Relaxed structures from a DFT study of the Ta-terminated rock-salt TaN(111) / fcc Al(111) junction

They can include metastable forms and reference structures, such as a clean host or a free molecule. Learned potentials proposed many of the starting structures, and made any amorphous part.

The stack (Al80N52Ta52), relaxed in r2SCAN under constraints:
184
Lattice="11.2539 0 0 -5.627 9.7462 0 0 0 34" pbc="T T F"
N 1.731 0.5 6.5
N 9.955 1.25 6.5
N 6.925 1.999 6.5
N 3.896 2.749 6.5
N 0.866 3.499 6.5
N -2.164 4.248 6.5
N 6.06 4.998 6.5
N 3.03 5.748 6.5
N 0 6.497 6.5
N -3.03 7.247 6.5
N 5.194 7.997 6.5
N 2.164 8.747 6.5
N -0.866 9.496 6.5
Ta 6.493 0.25 7.762
Ta 3.463 1 7.762
Ta 0.433 1.749 7.762
Ta 8.657 2.499 7.762
Ta 5.627 3.249 7.762
Ta 2.597 3.998 7.762
Ta -0.433 4.748 7.762
Ta 7.791 5.498 7.762
Ta 4.761 6.248 7.762
Ta 1.731 6.997 7.762
Ta -1.299 7.747 7.762
Ta -4.328 8.497 7.762
Ta 3.896 9.246 7.762
N 0 0 9.024
N 8.224 0.75 9.024
N 5.194 1.499 9.024
N 2.164 2.249 9.024
N -0.866 2.999 9.024
N 7.358 3.749 9.024
N 4.328 4.498 9.024
N 1.299 5.248 9.024
N -1.731 5.998 9.024
N 6.493 6.747 9.024
N 3.463 7.497 9.024
N 0.433 8.247 9.024
N -2.597 8.996 9.024
Ta 1.731 0.5 10.286
Ta 9.955 1.25 10.286
Ta 6.925 1.999 10.286
Ta 3.896 2.749 10.286
Ta 0.866 3.499 10.286
Ta -2.164 4.248 10.286
Ta 6.06 4.998 10.286
Ta 3.03 5.748 10.286
Ta 0 6.497 10.286
Ta -3.03 7.247 10.286
Ta 5.194 7.997 10.286
Ta 2.164 8.747 10.286
Ta -0.866 9.496 10.286
N 6.493 0.25 11.548
N 3.463 1 11.548
N 0.433 1.749 11.548
N 8.657 2.499 11.548
N 5.627 3.249 11.548
N 2.597 3.998 11.548
N -0.433 4.748 11.548
N 7.791 5.498 11.548
N 4.761 6.248 11.548
N 1.731 6.997 11.548
N -1.299 7.747 11.548
N -4.328 8.497 11.548
N 3.896 9.246 11.548
Ta 0 0 12.81
Ta 8.224 0.75 12.81
Ta 5.194 1.499 12.81
Ta 2.164 2.249 12.81
Ta -0.866 2.999 12.81
Ta 7.358 3.749 12.81
Ta 4.328 4.498 12.81
Ta 1.299 5.248 12.81
Ta -1.731 5.998 12.81
Ta 6.493 6.747 12.81
Ta 3.463 7.497 12.81
Ta 0.433 8.247 12.81
Ta -2.597 8.996 12.81
N 9.969 1.341 14.048
N 0.882 3.488 14.04
N -2.178 4.239 14.037
N 2.94 5.721 14.048
N 0.003 6.516 14.04
N -2.958 7.184 14.045
N 1.707 0.474 14.065
N 7.061 2.065 14.075
N 3.771 2.832 14.073
N 6.045 5.038 14.067
N 5.192 7.99 14.08
N 2.211 8.744 14.071
N -0.877 9.351 14.073
Ta 6.491 0.315 15.206
Ta 3.522 0.967 15.209
Ta 5.568 3.212 15.206
Ta 0.549 1.768 15.348
Ta -0.431 4.748 15.281
Ta 7.75 5.377 15.343
Ta 4.628 6.237 15.267
Ta 1.653 7.097 15.349
Ta -4.258 8.388 15.255
Ta 3.976 9.358 15.267
Ta 8.752 2.541 15.439
Ta 2.511 4.061 15.437
Ta -1.312 7.64 15.435
Al 5.187 1.498 17.476
Al 7.887 1.153 17.587
Al 2.303 1.718 17.564
Al 0.83 3.848 17.634
Al 6.822 3.892 17.566
Al 4.144 4.016 17.584
Al -1.85 4.107 17.633
Al -0.291 6.296 17.636
Al 0.807 8.641 17.568
Al -2.1 9.077 17.583
Al -0.802 1.562 17.661
Al 2.508 6.033 17.66
Al 5.578 6.458 17.731
Al -3.029 6.653 17.66
Al 3.644 8.428 17.724
Al -4.948 9.112 17.707
Al 3.785 0.719 19.935
Al 6.557 0.678 19.938
Al 2.382 3.114 19.931
Al 5.208 3.105 19.937
Al 7.981 3.121 19.937
Al -1.826 5.603 19.949
Al -0.442 8.012 19.93
Al -3.267 8.064 19.948
Al 9.347 0.646 19.956
Al 0.94 0.735 19.977
Al -0.492 3.124 19.952
Al 0.988 5.521 19.95
Al 3.843 5.535 19.955
Al 6.643 5.558 19.983
Al 2.337 7.955 19.984
Al 5.184 8 19.99
Al 0.971 2.335 22.293
Al 3.784 2.319 22.285
Al 6.593 2.307 22.287
Al 9.409 2.309 22.295
Al 5.191 4.737 22.292
Al 8.014 4.735 22.297
Al -0.444 4.75 22.298
Al 2.373 4.757 22.292
Al -1.859 7.186 22.29
Al 0.941 7.183 22.293
Al 3.768 7.186 22.298
Al 6.599 7.179 22.295
Al -3.249 9.633 22.29
Al -0.45 9.627 22.285
Al 2.357 9.626 22.293
Al 5.189 9.633 22.297
Al -0.439 1.5 24.611
Al 2.374 1.5 24.611
Al 5.188 1.5 24.611
Al 8.001 1.5 24.611
Al -1.846 3.937 24.611
Al 0.968 3.937 24.611
Al 3.781 3.937 24.611
Al 6.594 3.937 24.611
Al -3.253 6.373 24.611
Al -0.439 6.373 24.611
Al 2.374 6.373 24.611
Al 5.188 6.373 24.611
Al -4.659 8.81 24.611
Al -1.846 8.81 24.611
Al 0.968 8.81 24.611
Al 3.781 8.81 24.611
Al 0.968 0.688 26.924
Al 3.781 0.688 26.924
Al 6.594 0.688 26.924
Al 9.408 0.688 26.924
Al -0.439 3.125 26.924
Al 2.374 3.125 26.924
Al 5.188 3.125 26.924
Al 8.001 3.125 26.924
Al -1.846 5.561 26.924
Al 0.968 5.561 26.924
Al 3.781 5.561 26.924
Al 6.594 5.561 26.924
Al -3.253 7.998 26.924
Al -0.439 7.998 26.924
Al 2.374 7.998 26.924
Al 5.188 7.998 26.924
